Computed values

- Te(10-10)/rhombohedral GeTe(11-20) junction, coincidence cell 2: r2SCAN+rVV10 with HSE06 band edges valence band offset ΔE<sub>v</sub> (positive if lower in GeTe) 0.0688 eV, conduction band offset ΔE<sub>c</sub> (positive if lower in GeTe) -0.225 eV